First-principles data

Q: What does HSE12s give for the Lu-Ni-Zn compound LuNiZn4 [No. 187]?
A: The calculated VBM–CBM gap is 0.00 eV.